Compound  Space group  Case  experimental value  Theory  Remark  Result
Ag2SeO4  Fd-3m  -  -  r2SCAN  -  magnetic moment per atom 0.00 μB/atom
Ca2H3Br  P63/mmc  -  -  r2SCAN  -  calculated density 3.01 g/cm3; cohesive energy of the solid 3.17 eV/atom
YZrF7  P21  -  -  r2SCAN  -  ΔE_f -4.22 eV/atom
half-Heusler HfNiSn  -  O in an interstitial position (O_{i})  -  r2SCAN  -  binding energy for single-O insertion 1.71 eV; V(host + one O atom) − V(host) 11.8 Å^3; change in total magnetization of the cell upon insertion of one O atom 0.00 Bohr magnetons
LaPtInSn2  P4/nmm  -  -  r2SCAN  -  theoretical band gap 0.00 eV
KPt2Ga2  P-3m1  -  -  r2SCAN  -  magnetic moment per atom 0.00 μB/atom
Ca2La2Ni6H  Cm  non-spin-polarized  -  r2SCAN  -  volume 16.9 Å3/atom
ScPSe  Pnma  -  -  r2SCAN+rVV10  -  calculated density 4.71 g/cm3; energy above the convex hull of competing phases 32 meV per atom; cohesive energy of the solid 4.93 eV/atom; total density of states (TDOS) at E_F 0.02 per eV per atom
ThTe3  Cmcm  -  ThTe3 (ZrSe3 type, monoclinic, P21/m): density 7.44 g/cm³ (X-ray density, X-ray diffraction)  rev-vdW-DF2  -  calculated density 8.06 g/cm3; energy above the convex hull of competing phases -2 meV per atom; total density of states (TDOS) at E_F 0.35 per eV per atom
Si: silicon with 1 C added and 3 Si removed, in charge state −2, structure e96441  -  -  -  Ours   (PBEsol)  -  total energy change from the initial state -0.08 eV
Na2Ti8Os5Rh4  I4/mmm  (001)-oriented surface  -  r2SCAN+rVV10  -  surface energy 0.26 J m⁻²
WS2:Nb ([Nb] = 10^20.3 cm⁻³, growth temperature 1100 °C, anion share 0.9)  -  -  -  VASP (PBEsol)  in holes, at the solubility limit  log10 of the doping limit in cm⁻³ 20.97
SrMgGe  Pnma  -  -  r2SCAN  -  calculated density 3.96 g/cm3; energy above the convex hull of competing phases 11 meV per atom; cohesive energy of the solid 3.09 eV/atom
Sc3NiGa  C2/m  -  -  r2SCAN  -  maximum magnetic moment on an individual atom 0.17 Bohr magnetons; magnetisation μ_0M 0.09 T; magnitude of the spin polarization at the Fermi level 5 %; energy of the lowest non-ferromagnetic order relative to the ferromagnetic state 15 meV per magnetic atom
TlPb2Cl4F3  C2/m  (001)-oriented surface  -  r2SCAN+rVV10  -  VBM depth below vacuum 7.95 eV
breithauptite (NiSb)  -  (10-10)-oriented surface, non-spin-polarized  -  r2SCAN+rVV10  -  vacuum work function 4.74 eV
LuPd  P4/nmm  -  -  r2SCAN  -  ΔE_f -0.77 eV/atom
MoSe2, doped with 10^20.7 cm⁻³ Nb, grown at 1100 °C with anion share 0.6  -  -  -  HSE06 defect energies with mass action  in holes, at the solubility limit  log10 of the doping limit in cm⁻³ 20.94
La5Sb3Br  P63/mcm  (10-11) surface  -  r2SCAN+rVV10  -  surface energy 0.99 J m⁻²
Cs3ScICl5  C2/c  -  -  HSE06  -  theoretical E_g^dir 4.42 eV
ZnInIO6  P-31c  -  -  r2SCAN+rVV10  -  ΔE_f -1.11 eV/atom
In(SO4)(OH)  Cc  -  -  HSE06  -  theoretical E_g^dir 5.67 eV
TlSbO2  P21/m  -  -  HSE06  -  theoretical E_g^dir 3.29 eV
KCdAs  P4/nmm  -  -  HSE06  -  theoretical band gap 0.83 eV